Simulation summary

## SrCaBr4 (Cmmm)
TASK results
remark: doubtful
electron effective mass m*: 1.08 m₀

## tetragonal Al2 Fe3 Ga1 (#123)
r2SCAN results
remark: doubtful: it relaxed to a cell whose proportions differ from the given one's by over 8%
formation energy: -0.09 eV/atom

## monoclinic Au5 Bi1 F8 (#12)
HSE12s+SOC results
calculated minimum direct band gap: 1.659 eV

## tetragonal Fe2 Sb1 (#129)
LDA results
magnetic moment: 1.49 μ_B/atom

## Hf2ZrTi3N6 (C2/m), +1.6% uniaxial strain along [100], other dimensions held
r2SCAN results
mean nearest-neighbour distance: 2.182 Å
smallest first-neighbour distance of hafnium: 2.228 Å
longest center-to-vertex distance in the Hf coordination polyhedron: 2.238 Å

## GaAlAsSb (Pmc21), +1% biaxial strain in the (100) plane
SCAN0 results
calculated bandgap: 1.59 eV

## rhombohedral Hf1 Mg1 O3 (#161)
HLE16 results
calculated minimum direct band gap: 5.428 eV

## orthorhombic In2 Rb1 (#74), with the lattice vectors of CsIn<sub>2</sub>
PBEsol results
electronic density of states near the Fermi level (within about 0.2 eV): 0.693 states/eV per atom